Calculated properties

gaseous AlF3(py), name: trifluoro(pyridine)aluminium by binary-encounter-Bethe (BEB) theory on Hartree-Fock orbitals with an ωB97M-V threshold (remark: this method missed its lab check) => maximum total EI cross section 15.1 Å²